Calculated properties

Calculations on a (10-1)-oriented surface of UO2(SeO3) in P21/m, monoclinic (top layer Se (out of O2Se), then 2 O, 2 O (out of O2Se) and O, from the bulk band edges) with r2SCAN+rVV10 yield an electron affinity (EA) of 4.88 eV.
With r²SCAN, we obtain for Cu2HgSiSe4(112) surface in I-42m, tetragonal (top layer 2 Se, then Se, from the bulk band edges) an ionisation energy of 5.23 eV.
Calculations on Si on Mg's site in MgHgSi2P4 in I-4 (in the growth that favours it most) with r2SCAN with HSE06 band edges yield a formation energy at the VBM for charge state +2 of -1.17 eV, a formation energy at the VBM for charge state +1 of 0.17 eV, a formation energy at the VBM for charge state 0 of 1.83 eV, a formation energy at the VBM for charge state -1 of 4.21 eV and a formation energy at the VBM for charge state -2 of 6.54 eV.
Calculations on CrFe3Al2(010) surface in Cmmm, orthorhombic (top layer Fe2Al2, then CrFe2Al) with r²SCAN yield a work function of 4.65 eV.
Calculations on PtS2 in Pbca, orthorhombic with r2SCAN+rVV10 yield an exfoliation energy normalised by in-plane area of 23.5 meV/Å^2, an exfoliation energy of 118 meV per atom and a monolayer ionization potential of 5.89 eV.
With r²SCAN, we obtain for the (110) surface of Mg3W2Al18 in Fd-3m (ending in half a plane of Al over half a plane of MgW, 2 Al, 2 Al, half a plane of Al and Mg2WAl4) a vertical relaxation of surface aluminum (negative towards the centre of the slab) of -0.23 Å.
With HSE, we obtain for YCrSeO6(10-12) surface in P-31c, trigonal (top layer O, then 2 O, O, CrSe and 2 O, from the bulk band edges) an ionisation energy of 7.57 eV.
With r2SCAN+rVV10 with HSE06 band edges, we obtain for a Li_Sr center in Sr2ZnP2 in Cmc21, orthorhombic (4a position with (x, y, z) = (0, 0.03, 0)) an acceptor ionization energy (-/0) of 0.02 eV and a trap depth Ec − Et (-/0) of 1.52 eV.
With HSE, we obtain for Se on As's site in Ga2Al2As2O9 in Pbam a trap level Et − Ev (-/+) of 3.03 eV, a trap depth Ec − Et (-/+) of 1.97 eV, a trap level Et − Ev (3-/-) of 3.71 eV and a trap depth Ec − Et (3-/-) of 1.29 eV.
Calculations on V vacancy in ZnV2O6 in Pbcn (in the growth that favours it most) with r2SCAN with HSE06 band edges yield a formation energy at the VBM for charge state +1 of 5.01 eV, a formation energy at the VBM for charge state 0 of 5.71 eV, a formation energy at the VBM for charge state -1 of 7.76 eV, a formation energy at the VBM for charge state -2 of 10.07 eV, a formation energy at the VBM for charge state -4 of 14.93 eV and a formation energy at the VBM for charge state -5 of 18.19 eV.
With r²SCAN, we obtain for a dilute As impurity in B2 TiRe (remark: it replaces Re) an enthalpy of solution at saturation of 0.61 eV and a volume difference relative to the pure host of 1.6 Å³ per solute atom.
With HSE, we obtain for a Se_Cl center in AgBi2Se3Cl in P21/m, monoclinic an acceptor ionization energy (-/0) of 0.00 eV and a trap depth Ec − Et (-/0) of 1.10 eV.
With HSE, we obtain for a V_O center in Ba5Re3O15Cl in P63cm, hexagonal (12d site (0.13, 0.39, 0.94)) (remark: further charges may be stable) a trap level Et − Ev (+/2+) of 2.19 eV, a trap depth Ec − Et (+/2+) of 1.91 eV, a trap level Et − Ev (0/+) of 3.03 eV and a donor ionization energy (0/+) of 1.07 eV.
Calculations on the (010) surface of C14H12CdN8S2 in P-1 (ending in H over H and C) with r2SCAN+rVV10 yield a computed surface band gap of 2.07 eV.
With r²SCAN, we obtain for the (101) surface of TmFe2Si2 in I4/mmm (ending in half a plane of Tm over Fe) (remark: 4f moments left out) a sphere-integrated magnetic moment of the topmost iron atoms of 2.44 μB.
With r2SCAN+rVV10 with HSE06 band edges, we obtain for a F_S center in WMoS4 in P-6m2, hexagonal (2g (0, 0, 0.38)) an emission bandwidth at room temperature for electron capture by a center of charge +1 of 0.30 eV.
Calculations on Sc4In2O9 in P-3c1, trigonal with r²SCAN yield an enthalpy of formation of -3.14 eV/atom.
With HSE, we obtain for a Sr_i center in Sr3ScP3 in P21/c, monoclinic (remark: further charges may be stable) a trap level Et − Ev (+/2+) of 1.82 eV and a trap depth Ec − Et (+/2+) of 0.53 eV.
With r2SCAN+rVV10, we obtain for the (001) surface of MgSnSb2 in I-42d (ending in half a plane of Sb over MgSn) a vertical relaxation of surface antimony (negative towards the centre of the slab) of 0.15 Å.
With r2SCAN+rVV10, we obtain for Ba2Ni2Ga in R-3m, rhombohedral a net spin moment of 0.19 μB per atom.
With r2SCAN with HSE06 band edges, we obtain for N on O's site in SrLaMgTaO6 in Pc (site 2a at 0.5 0.03 0.71) (remark: further charges may be stable) a number of unpaired electrons (q = +3) of 0.00, a number of unpaired electrons (q = +2) of 1, a number of unpaired electrons (q = 0) of 1 and a number of unpaired electrons (q = -1) of 0.00.
With HSE, we obtain for LiBeSb(10-10) surface in P63mc, hexagonal (top layer a half-occupied layer of Li, then BeSb, from the bulk band edges) an ionisation energy of 3.15 eV.
With r²SCAN, we obtain for Au2P3(010) surface in C2/m, monoclinic (top layer a half-occupied layer of P, then Au) a work function of 5.41 eV.
Calculations on a Co_Zn center in Ag2CdZn3Ga2S8 in P1, triclinic (1a position with (x, y, z) = (0.99, 0.5, 0.76)) with r2SCAN with HSE06 band edges yield a ZPL of the conduction-band-to-defect transition (initial charge state +1) of 2.37 eV, a lattice relaxation energy for electron capture by the +1 charge state of 0.17 eV, a photoluminescence peak energy for radiative recombination of a conduction-band electron with the defect in charge state +1 of 2.19 eV and an emission bandwidth at room temperature for electron capture by a center of charge +1 of 0.22 eV.